First-principles data

AlPO$_2$Se$_2$ [P1] was studied in MACE-MPA-0 (machine-learned potential), where its lowest zone-centre optic mode frequency (negative when imaginary) equals 62.99 cm-1.
Within DFT (r2SCAN), Cd$_2$SnGeP$_4$ [Ama2] is found to have a mass per unit volume of 4.606 g cm⁻³, an average nearest-neighbor distance of 2.417 Å, a lattice constant a of 8.237 Å, a b-axis lattice constant of 8.231 Å, a unit cell dimension c of 11.49 Å and an average of the 4 shortest interatomic distances from the P site of 2.511 Å.
Within DFT (r2SCAN), ZrPdGe$_2$ [P4/nmm] is found to have a near-Fermi-level density of states (DOS, window half-width ≈ 0.2 eV) of 0.550 states/eV per atom.
Within DD-r2SCANH, C$_{14}$H$_8$N$_2$ [P2$_1$] (remark: doubtful: this method may have relaxed the cell to another structure than the given one) is found to have a theoretical lowest direct band-gap energy E$_{dir}$ of 4.674 eV.
Ba$_5$Ga$_5$Sn [P$\bar{6}$m2] (+3.6% biaxial strain in the (0001) plane, other dimensions held) was studied in DFT (r2SCAN), where its average nearest-neighbor distance equals 3.159 Å, its d$_{min}$(Ba–first shell) equals 3.551 Å and its longest Ba bond length in the first coordination shell equals 4.592 Å.
Within DFT (PBEsol), Cs$_2$UO$_2$Br$_4$ [C2/m] is found to have a lowest zone-centre optic mode frequency (negative when imaginary) of 31.05 cm-1, an average high-frequency dielectric constant of 3.301 and a long-wavelength refractive index n$_∞$ averaged over polarisation directions of 1.817.
hcp Ga was studied in hybrid DFT (HSE06) (remark: doubtful: it includes the strain energy of another functional's geometry), where its structural energy difference relative to the Pa$\bar{3}$ form equals -16.92 meV/atom.
Within DFT (PBEsol), Zr$_3$Ga [Pm$\bar{3}$m] is found to have a K$_0$ of 109 GPa.
Within PET-OMAD-S (machine-learned potential), Ba$_2$MgAs$_2$ [Ibam] is found to have an average volume per atom of 31.3 A^3/atom.
Mg$_4$Zn$_3$O$_7$ [R3m] (-4.5% biaxial strain in the (11-20) plane, other dimensions held) was studied in DFT (r2SCAN), where its theoretical lowest direct band-gap energy E$_{dir}$ equals 3.558 eV.
La$_2$SnN$_2$Se$_2$ [I4/mmm] was studied in DFT (PBEsol), where its isotropic shear modulus μ (Hill approximation) equals 56.18 GPa, its E$_{Hill}$ equals 141.1 GPa, its C11 equals 204.2 GPa, its C12 equals 98.83 GPa and its C13 equals 43.62 GPa.
Within OFR2, FeCl$_2$F$_6$ [R$\bar{3}$] (remark: doubtful: the average over energy may be far from the value at the Fermi level itself, and can even change the other way) is found to have a near-Fermi-level density of states (DOS, window half-width ≈ 0.2 eV) of 0.578 states/eV per atom.
Within PET-OMAD-S (machine-learned potential), Cu$_6$S$_5$Se [R3m] is found to have a K$_0$ of 90 GPa.
MgLu$_2$S$_3$ [P$\bar{3}$m1] was studied in DFT (r2SCAN), where its C33 equals 152.6 GPa, its C44 equals 67.64 GPa, its Poisson's ratio from the Hill-averaged bulk and shear moduli equals 0.271, its v$_L$ (polycrystal) equals 4.845 km/s, its aggregate shear-wave velocity V$_S$ equals 2.715 km/s and its Debye temperature from elastic wave velocities equals 337.8 K.
Within DFT (PBEsol), Sr4CaCu [P4/mmm] (remark: without LO-TO splitting) is found to have a highest-frequency Γ mode without LO–TO splitting of 131 cm-1.
Sc$_3$PtZn$_2$ [P$\bar{3}$m1] was studied in DFT (r2SCAN), where its E$_f$ equals -0.75 eV atom⁻¹.